First-principles data

| compound | symmetry | method | remark | net magnetic moment μ [μ_B/atom] |
|---|---|---|---|---|
| CuZnGeO4 | Imma | HSE06 | the magnetic order is undecided | 0.14 |